(0001)-oriented W3Sb2O12 surface [R32]; r2SCAN+U+rVV10; surface energy γ: 0.25 J m-2
(211)-oriented cubic perovskite caesium magnesium fluoride surface; r2SCAN+rVV10 (remark: may be polar); surface energy γ: 1.43 J m-2
RbScO2 [P63/mmc], (0001) surface; r2SCAN+rVV10; surface energy γ: 0.81 J m-2
Ca2Pb2YInTe6 [C2/m], (131) surface; r²SCAN; surface energy γ: 0.26 J m-2
Zr3Ta2Si3C [P63/mcm], (0001) surface; r²SCAN; surface energy γ: 2.54 J m-2
YMoN2 [Pnma], (104) surface; r²SCAN; surface energy γ: 1.97 J m-2
(001)-oriented Pd5Lu3 surface [Cmcm]; r2SCAN+rVV10; surface energy γ: 1.60 J m-2
NaMgAl13Te20 [P1], (100) surface; r2SCAN+rVV10 (remark: perhaps lowered by a distortion); surface energy γ: 0.43 J m-2